First-principles data

amorphous HfO2 with 6.7 OH per nm², carrying the product of O-H* + MoO2Br2 → O-MoO2Br* + HBr, H2 adsorbed, 1.19 nm² cell; r2SCAN+rVV10 (remark: one patch of a glass that a learned potential made); supercell dipole moment change due to adsorption, positive when the positive end points to the vacuum 0.02 e Å; ZPE correction to the adsorption energy 0.06 eV; harmonic ΔS of adsorption at 250 °C and 1 bar -78 J/(mol K)
amorphous WO3 with an OH density of 4.1 nm⁻², as a model of native W oxide, tetrakis(dimethylamido)molybdenum adsorbed, surface cell area 1.46 nm²; r2SCAN+rVV10 (remark: one patch of a glass that a learned potential made); supercell dipole moment change due to adsorption, positive when the positive end points to the vacuum 1.47 e Å; ZPE correction to the adsorption energy 0.18 eV; harmonic ΔS of adsorption at 250 °C and 1 bar -253 J/(mol K)
(101)-oriented α-cristobalite SiO2 with single ≡Si–OH groups at a surface concentration of 4.9 nm⁻², (cyclopentadienyl)tris(dimethylamido)hafnium adsorbed, surface cell area 1.63 nm²; r2SCAN+rVV10; supercell dipole moment change due to adsorption, positive when the positive end points to the vacuum 0.82 e Å; ZPE correction to the adsorption energy 0.05 eV; harmonic ΔS of adsorption at 250 °C and 1 bar -227 J/(mol K)
bare Co(0001) surface, H2O adsorbed on a full inhibitor layer of (dimethylamino)trimethylsilane (bound by SiMe3(NMe2) → SiC5H14N* + ½ H2; 2.0 per nm²), surface cell area 1.47 nm²; r2SCAN+rVV10; supercell dipole moment change due to adsorption, positive when the positive end points to the vacuum -0.16 e Å; Δφ on adsorption 0.19 eV; ZPE correction to the adsorption energy 0.05 eV; harmonic ΔS of adsorption at 250 °C and 1 bar -118 J/(mol K)
non-crystalline Si3N4 with 4.3 surface NH2 and 4.3 surface NH per square nanometer, tris(acetylacetonato)rhodium adsorbed, surface cell area 2.33 nm²; r2SCAN+rVV10 (remark: one patch of a glass that a learned potential made; the slab has a lower form); supercell dipole moment change due to adsorption, positive when the positive end points to the vacuum -0.11 e Å; ZPE correction to the adsorption energy 0.04 eV; harmonic ΔS of adsorption at 250 °C and 1 bar -220 J/(mol K)
hydroxylated monoclinic ZrO2(-111), with 4.5 bridging OH per nm², carrying the product of Mo(C6H6)2 → Mo(C6H6)* + C6H6, H2 adsorbed, surface cell area 1.33 nm²; r2SCAN+rVV10 (remark: the precursor's own reaction is doubtful); supercell dipole moment change due to adsorption, positive when the positive end points to the vacuum 0.00 e Å; ZPE correction to the adsorption energy 0.07 eV; harmonic ΔS of adsorption at 250 °C and 1 bar -79 J/(mol K)
Ru(0001), with a full layer of H in fcc hollows, tetrakis(dimethylamido)hafnium adsorbed, 1.01 nm² cell; r2SCAN+rVV10; supercell dipole moment change due to adsorption, positive when the positive end points to the vacuum 0.55 e Å; Δφ on adsorption -0.98 eV; ZPE correction to the adsorption energy 0.04 eV; harmonic ΔS of adsorption at 250 °C and 1 bar -236 J/(mol K)
bare Cu(111) surface, Si(NCO)4 adsorbed, surface cell area 0.88 nm²; r2SCAN+rVV10; supercell dipole moment change due to adsorption, positive when the positive end points to the vacuum 0.16 e Å; Δφ on adsorption -0.32 eV; ZPE correction to the adsorption energy 0.00 eV; harmonic ΔS of adsorption at 250 °C and 1 bar -180 J/(mol K)